Computed values

GGA-PBEsol predicts that Fe3 In1 O6 [R3, #146] ((0001) in-plane biaxial strain of +1%) has a total magnetic moment per atom of 0.5 Bohr magnetons per atom.

GGA-PBE gives Co2Pd [Immm] (+1.5% biaxial strain in the (001) plane) a total magnetic moment per atom of 1.3 Bohr magnetons per atom.